DFT results

Calculations on a (010) slab of Ba2SnTe3 (C2/c) with the study of adsorption in HSE06 (starting from r2SCAN+rVV10's structures) yield an adsorption energy of S by HSE06 of 0.26 eV.